DFT results

Fe5CoPd4 in Cmmm by SevenNet-l3i5 (machine-learned potential) -> ΔHf -0.1 eV atom⁻¹
SSe5SnZr2 in Cm, No. 8, +1.6% equibiaxial strain in (001) by HSE06+D3(BJ) -> calculated minimum direct band gap 0.903 eV
orthorhombic ZnSiN2 in Pna21, +1.5% shear strain between [001] and [100] by mBJ -> reciprocal of the direction-averaged inverse hole effective mass 1.357 m0
4H-tin(IV) sulfide, -1% axial strain in the [11-20] direction by rev-vdW-DF2 -> median photon energy of the optical transitions 4.862 eV, strain energy per atom 0.847 meV/atom, applied uniaxial stress (σ > 0 for tension) -1.142 GPa
CdF6MgTl2 in P4/mmm, No. 123, at 6 gigapascals by DFT-PBEsol -> calculated minimum direct band gap 3.716 eV
Si2CGe in Pmc21, -0.5% biaxial strain in the (100) plane by GFN1-xTB (tight binding) -> strain energy per atom 0.666 meV/atom, mean biaxial stress (tension positive) -1.335 GPa
Co9FeNi2 in P3m1, No. 156 by DFT (LDA) -> net magnetic moment μ 1.4 μ_B/atom
InMoN2 in Pmm2, No. 25 by PBEsol+DMFT -> calculated bandgap energy 0.0 eV